Computed values

[HISS] Si dangling bond (backed by two N and one O) with Al in place of the Si near the interface of SiO2 on Si3N4, 0.7 Å into the amorphous Si3N4 from interface 2 (remark: one site in one model; the glass itself may hold the carrier; includes a wider rearrangement of the stack; the same calculation in HSE06 missed its lab check): thermodynamic transition level ε(0/-1) relative to the valence band maximum of amorphous Si3N4 = 4.33 eV